Simulation summary

Within r2SCAN, one N atom replacing one O atom in amorphous In-Ga-Zn oxide (In:Ga:Zn atomic ratio 3:2:1) (charge +1, as N bonded to an O, with O bonded to In at 2.11 Å, In at 2.14 Å, and N bonded to In at 2.13 Å, In at 2.15 Å) (remark: a learned potential made the glass) is found to have a r(O–N) of 1.547 Å, a highest defect-mode frequency in the harmonic, fixed-host approximation of 724 cm^-1, a net charge on that O (Bader partitioning) of -0.91 e and a net charge on that N (Bader partitioning) of -0.83 e.
Within r2SCAN, N_O in a-InGaZnO4 (charge +1, as N bonded to an O, with O bonded to Zn at 2.03 Å, Zn at 2.13 Å, In at 2.36 Å, and N bonded to Ga at 1.93 Å, Ga at 2.00 Å, In at 2.39 Å) (remark: a learned potential made the glass) is found to have a r(O–N) of 1.517 Å, a highest defect-mode frequency in the harmonic, fixed-host approximation of 777 cm^-1, a net charge on that O (Bader partitioning) of -0.89 e and a net charge on that N (Bader partitioning) of -0.89 e.
Within r2SCAN, N-doped amorphous In-Ga-O (one N_O, In:Ga = 1:2) (charge +1, as N bonded to an O, with O bonded to Ga at 2.04 Å, In at 2.31 Å, In at 2.43 Å, and N bonded to Ga at 1.93 Å, Ga at 2.01 Å, In at 2.20 Å) (remark: a learned potential made the glass) is found to have a r(O–N) of 1.524 Å, a highest defect-mode frequency in the harmonic, fixed-host approximation of 771 cm^-1, a net charge on that O (Bader partitioning) of -0.90 e and a net charge on that N (Bader partitioning) of -0.91 e.
Within r2SCAN, N on O's site in amorphous In2O3 (charge +1, as N bonded to an O, with O bonded to In at 2.10 Å, In at 2.41 Å, and N bonded to In at 2.15 Å, In at 2.16 Å, In at 2.26 Å) (remark: a learned potential made the glass) is found to have a r(O–N) of 1.557 Å, a highest defect-mode frequency in the harmonic, fixed-host approximation of 694 cm^-1, a net charge on that O (Bader partitioning) of -0.87 e and a net charge on that N (Bader partitioning) of -0.87 e.
Within r2SCAN, one N atom replacing one O atom in amorphous In-Ga-Zn oxide (In:Ga:Zn atomic ratio 1:3:2) (charge +1, as N bonded to an O, with O bonded to Ga at 1.99 Å, Zn at 2.02 Å, and N bonded to Zn at 1.88 Å, Ga at 1.90 Å, Zn at 2.08 Å) (remark: a learned potential made the glass) is found to have a r(O–N) of 1.478 Å, a highest defect-mode frequency in the harmonic, fixed-host approximation of 848 cm^-1, a net charge on that O (Bader partitioning) of -0.87 e and a net charge on that N (Bader partitioning) of -0.87 e.
N on O's site in amorphous In-Ga-Zn oxide (In:Ga:Zn = 1:4:1) (charge +1, as N bonded to an O, with O bonded to Ga at 1.89 Å, Zn at 1.98 Å, and N bonded to Ga at 1.97 Å, Ga at 2.17 Å, In at 2.27 Å) was studied in r2SCAN (remark: a learned potential made the glass), where its r(O–N) equals 1.536 Å, its highest defect-mode frequency in the harmonic, fixed-host approximation equals 731 cm^-1, its net charge on that O (Bader partitioning) equals -0.91 e and its net charge on that N (Bader partitioning) equals -0.88 e.
N on O's site in amorphous In-Zn oxide (In:Zn = 2:1) (charge +1, as N bonded to an O, with O bonded to Zn at 2.02 Å, In at 2.09 Å, and N bonded to In at 2.11 Å, In at 2.15 Å, In at 2.27 Å) was studied in r2SCAN (remark: a learned potential made the glass), where its r(O–N) equals 1.502 Å, its highest defect-mode frequency in the harmonic, fixed-host approximation equals 827 cm^-1, its net charge on that O (Bader partitioning) equals -0.92 e and its net charge on that N (Bader partitioning) equals -0.85 e.
N-doped amorphous In-Zn-O (one N_O, In:Zn = 1:2) (charge +1, as N bonded to an O, with O bonded to Zn at 2.05 Å, Zn at 2.05 Å, In at 2.16 Å, and N bonded to Zn at 1.95 Å, Zn at 2.00 Å, In at 2.26 Å) was studied in r2SCAN (remark: a learned potential made the glass), where its r(O–N) equals 1.548 Å, its highest defect-mode frequency in the harmonic, fixed-host approximation equals 705 cm^-1, its net charge on that O (Bader partitioning) equals -0.92 e and its net charge on that N (Bader partitioning) equals -0.86 e.
Within r2SCAN, N on O's site in amorphous In-Ga oxide (In:Ga = 1:1) (charge +1, as N bonded to an O, with O bonded to Ga at 1.96 Å, In at 2.14 Å, and N bonded to In at 2.16 Å, In at 2.19 Å, In at 2.22 Å) (remark: a learned potential made the glass) is found to have a r(O–N) of 1.487 Å, a highest defect-mode frequency in the harmonic, fixed-host approximation of 826 cm^-1, a net charge on that O (Bader partitioning) of -0.88 e and a net charge on that N (Bader partitioning) of -0.84 e.
one N atom replacing one O atom in amorphous In-Ga-Zn oxide (In:Ga:Zn atomic ratio 2:1:3) (charge +1, as N bonded to an O, with O bonded to Zn at 2.03 Å, Zn at 2.05 Å, In at 2.37 Å, and N bonded to Zn at 1.90 Å, Zn at 2.09 Å, In at 2.23 Å) was studied in r2SCAN (remark: a learned potential made the glass), where its r(O–N) equals 1.547 Å, its highest defect-mode frequency in the harmonic, fixed-host approximation equals 716 cm^-1, its net charge on that O (Bader partitioning) equals -0.90 e and its net charge on that N (Bader partitioning) equals -0.85 e.
N on O's site in amorphous In-Ga-Zn oxide (In:Ga:Zn = 2:3:1) (charge +1, as N bonded to an O, with O bonded to Zn at 2.03 Å, In at 2.24 Å, In at 2.40 Å, and N bonded to Ga at 1.94 Å, In at 2.15 Å, In at 2.29 Å) was studied in r2SCAN (remark: a learned potential made the glass), where its r(O–N) equals 1.573 Å, its highest defect-mode frequency in the harmonic, fixed-host approximation equals 706 cm^-1, its net charge on that O (Bader partitioning) equals -0.91 e and its net charge on that N (Bader partitioning) equals -0.93 e.
one N atom replacing one O atom in amorphous In-Ga-Zn oxide (In:Ga:Zn atomic ratio 3:1:1) (charge +1, as N bonded to an O, with O bonded to Zn at 2.14 Å, In at 2.15 Å, In at 2.27 Å, and N bonded to Ga at 2.03 Å, In at 2.24 Å, In at 2.47 Å) was studied in r2SCAN (remark: a learned potential made the glass), where its r(O–N) equals 1.538 Å, its highest defect-mode frequency in the harmonic, fixed-host approximation equals 748 cm^-1, its net charge on that O (Bader partitioning) equals -0.91 e and its net charge on that N (Bader partitioning) equals -0.92 e.